Calculated properties

## PtSTe, freestanding sheet
LDA (VWN) results
remark: doubtful: it includes the strain energy of another functional's geometry
ΔE_mix vs. isostructural 2D PtTe₂ and 2D PtS₂: 36.38 meV atom⁻¹